Calculated properties

Compound; Space group; Case; Theory; Remark; a_iso(²⁷Al) [MHz]; ²⁷Al dipolar hyperfine coupling b (A_∥ = a_iso + 2b) [MHz]
wurtzite AlN; P63mc; S on N's site next to Ti on Al's site, charge +1, spin 1/2, about Cs symmetry, nucleus: Al with 4 N at 1.86 to 1.94 Å, 2.76 Å from the atom with the most spin, mean of 2 alike; HSE06; the isotropic part lacks core polarization; 12.6; -0.46
α-Al2O3; R-3c; C on O's site next to Mg on Al's site, charge -1, spin 1, about C1 symmetry, nucleus: Al with 5 O at 1.85 to 1.99 Å and 1 C at 2.07 Å, 2.07 Å from the atom with the most spin; r2SCAN on HSE06 geometries; the isotropic part lacks core polarization; 35.6; 5.98